Simulation summary

GFN1-xTB (tight binding) run on B2NP (#26), +3.6% biaxial strain in the (001) plane finished: atomic volume = 9.4 Å3/atom
HSE06 run on Cd3STe2 (#44), -3% biaxial strain in the (001) plane finished: cell length a = 4.344 Å, unit-cell edge length b = 13.06 Å, unit-cell edge length c = 6.563 Å, calculated density = 5.570 g/cm³, average nearest-neighbour interatomic distance = 2.636 Å, smallest first-neighbour distance of tellurium = 2.805 Å
TASK run on ordered In0.75Al0.25Bi (#115) finished: calculated E_gap = 0.00 eV
SevenNet-l3i5+D3(BJ) (machine-learned potential) run on rubidium sodium gold oxide Rb2NaAuO (#123) (remark: without LO-TO splitting) finished: highest optical phonon frequency at Γ = 413 1/cm